Computed values

Calculations on BaCu₄P₁₀ (barium copper phosphide) (space group R3m) with r²SCAN yield an elastic constant (C11) of 142 GPa, an elastic constant (C12) of 43.9 GPa, an elastic constant (C13) of 50.2 GPa, an elastic constant (C33) of 180 GPa, an elastic constant (C44) of 49.1 GPa and an elastic constant (C14) of 18.9 GPa. Calculations on calcium thioaluminate (CaAl₂S₄) (space group Pnma) with r²SCAN yield an elastic constant (C11) of 90.3 GPa, an elastic constant (C12) of 41.9 GPa, an elastic constant (C13) of 41.8 GPa, an elastic constant (C22) of 93.5 GPa, an elastic constant (C23) of 34.4 GPa and an elastic constant (C33) of 144 GPa. With r²SCAN+U, we obtain for Ba₂Fe₂Ti₄O₁₃ (barium iron titanium oxide) (space group C2/m) an elastic constant (C11) of 169 GPa, an elastic constant (C12) of 114 GPa, an elastic constant (C13) of 89.7 GPa, an elastic constant (C22) of 293 GPa, an elastic constant (C23) of 101 GPa and an elastic constant (C33) of 255 GPa. Calculations on Li2CdSb (space group Fm-3m) with r²SCAN yield an elastic constant (C11) of 39.7 GPa, an elastic constant (C12) of 38.4 GPa and an elastic constant (C44) of 29.1 GPa. With r²SCAN, we obtain for SnIrTe (space group P21) an elastic constant (C11) of 202 GPa, an elastic constant (C12) of 69.3 GPa, an elastic constant (C13) of 64.7 GPa, an elastic constant (C22) of 253 GPa, an elastic constant (C23) of 61.2 GPa and an elastic constant (C33) of 211 GPa. Calculations on NiTeSe (space group Cm) with r²SCAN+rVV10 (remark: elastically unstable) yield an elastic constant (C44) of -2.8 GPa, an elastic constant (C55) of 3.9 GPa, an elastic constant (C66) of 33.2 GPa, an elastic constant (C15) of -0.1 GPa, an elastic constant (C25) of 6.3 GPa and an elastic constant (C35) of 2.2 GPa. With r²SCAN, we obtain for RuBiSb (space group P21/c) an elastic constant (C46) of -0.2 GPa. Calculations on PdTi₂S₄ (palladium titanium sulfide) (space group C2/m) with r²SCAN yield an elastic constant (C46) of -21.7 GPa.